Simulation summary

| compound | symmetry | theory | L* (CIELAB colour) | colour parameter a* | b* | chroma C* |
|---|---|---|---|---|---|---|
| ZnMg14Sb | P-6m2 | DFT (r2SCAN) | 94 | 0.00 | 0.00 | 0.00 |
| PdNiLaSb2 | P4/nmm | DFT (r2SCAN) | 74 | 2 | 2 | 3 |
| Al4ZnAg8 | C2/m | DFT (r2SCAN) | 87 | 0.00 | 2 | 2 |
| CuPd3 | I4/mmm | DFT (r2SCAN) | 85 | 2 | 3 | 3 |
| Al2RePa | P21/m | DFT (r2SCAN) | 79 | -2 | 3 | 3 |
| ordered Sr0.5Ca0.5Pd | Fm-3m | DFT (r2SCAN) | 83 | 1 | 14 | 14 |
| Al2RhSc | Cmcm | DFT (r2SCAN) | 77 | 3 | 4 | 5 |
| Pt2Li3Ge2 | R-3m | DFT (r2SCAN) | 81 | -2 | 10 | 10 |
| SnNb4C2P | P-6m2 | DFT (r2SCAN) | 76 | -3 | 2 | 4 |
| EuNaS2 | R-3m | DFT (r2SCAN) | 40 | 5 | -5 | 7 |
| CuSi | Immm | DFT (r2SCAN) | 80 | -1 | 1 | 1 |
| CuAgGeF6 | P-31c | DFT (r2SCAN) | 27 | 0.00 | 0.00 | 0.00 |